Simulation summary

Within DFT (LDA), R_h^h-stacked bilayer WSe2 (AbA AbA) (biaxially strained by +2%, stacking written from the bottom layer up, anion sites capitalized) (remark: not checked against measurements) is found to have an energy measured from that of the AbA BcB registry of 75.58 meV per unit cell and a d_int (distance between the layers' facing atomic planes) of 3.809 Å.
R_h^h-stacked bilayer WS2 (AbA AbA) (biaxially strained by -2%, stacking written from the bottom layer up, anion sites capitalized) was studied in rev-vdW-DF2 (remark: not checked against measurements; sensitive to the choice of valence shells), where its energy measured from that of the AbA BcB registry equals 63.41 meV per unit cell and its d_int (distance between the layers' facing atomic planes) equals 3.643 Å.
a parallel bilayer of H-MoTe2 with its upper layer shifted 1/6 of the cell's long diagonal from AbA AbA stacking (sites lettered from the bottom, anions in capitals, AbA BcB is at 1/3) was studied in r2SCAN+rVV10 (remark: not checked against measurements), where its energy measured from that of the AbA BcB registry equals 52.80 meV per unit cell, its d_int (distance between the layers' facing atomic planes) equals 3.982 Å and its electrostatic potential step Δφ across the slab (vacuum above minus below) equals -8.5 mV.
Within DFT (LDA), a bilayer of H-WSTe (Te-W-S from the bottom) on MoSe2 midway between AbA BcB and AbA CaC stacking (sites lettered from the bottom, anions in capitals, strained to a common lattice) (remark: not checked against measurements) is found to have an energy measured from that of the AbA BcB registry of 12.42 meV per unit cell, a d_int (distance between the layers' facing atomic planes) of 3.404 Å and an electrostatic potential step Δφ across the slab (vacuum above minus below) of -1202.9 mV.
a bilayer of WSSe (Se-W-S from the bottom) on WSe2 with its upper layer shifted 7/12 of the cell's long diagonal from AbA AbA stacking (sites lettered from the bottom, anions in capitals, strained to a common lattice, AbA BcB is at 1/3) was studied in r2SCAN+rVV10 (remark: not checked against measurements), where its energy measured from that of the AbA BcB registry equals 7.63 meV per unit cell, its d_int (distance between the layers' facing atomic planes) equals 3.364 Å and its electrostatic potential step Δφ across the slab (vacuum above minus below) equals -675.5 mV.
a bilayer of WSSe (Se-W-S from the bottom) on WSSe (S-W-Se from the bottom) midway between AbA BcB and AbA CaC stacking (bottom-up stacking notation, uppercase anions) was studied in DFT (LDA) (remark: not checked against measurements), where its energy measured from that of the AbA BcB registry equals 16.08 meV per unit cell and its d_int (distance between the layers' facing atomic planes) equals 3.274 Å.
Within HSE06-D3(BJ) on r2SCAN+rVV10 geometries, a bilayer of H-WSTe (Te-W-S from the bottom) on WSe2 midway between AbA BcB and AbA CaC stacking (stacking listed bottom to top, anions in uppercase, layers strained to a common in-plane lattice constant) (remark: not checked against measurements; sensitive to the layer spacing, which this method didn't relax) is found to have an energy measured from that of the AbA BcB registry of 21.81 meV per unit cell.
a bilayer of WSSe (Se-W-S from the bottom) on MoSSe (Se-Mo-S from the bottom) in AbA CaC stacking (stacking listed bottom to top, anions in uppercase, layers strained to a common in-plane lattice constant) was studied in DFT (LDA) (remark: not checked against measurements), where its energy measured from that of the AbA BcB registry equals -12.02 meV per unit cell, its d_int (distance between the layers' facing atomic planes) equals 2.938 Å, its electrostatic potential step Δφ across the slab (vacuum above minus below) equals -1178.2 mV, its ω_shear (rigid layers) equals 22.2 cm⁻¹ and its ω_LBM (rigid layers) equals 31.6 cm⁻¹.
a parallel bilayer of MoS2 with its upper layer shifted 5/12 of the cell's long diagonal from AbA AbA stacking (sites lettered from the bottom, anions in capitals, AbA BcB is at 1/3) was studied in r2SCAN+rVV10 (remark: not checked against measurements), where its energy measured from that of the AbA BcB registry equals 8.28 meV per unit cell, its d_int (distance between the layers' facing atomic planes) equals 3.165 Å and its electrostatic potential step Δφ across the slab (vacuum above minus below) equals -35.2 mV.
a bilayer of MoSSe (S-Mo-Se from the bottom) on WSe2 midway between AbA BcB and AbA CaC stacking (sites lettered from the bottom, anions in capitals, strained to a common lattice) was studied in HSE06-D3(BJ) on r2SCAN+rVV10 geometries (remark: not checked against measurements; sensitive to the layer spacing, which this method didn't relax), where its energy measured from that of the AbA BcB registry equals 33.26 meV per unit cell.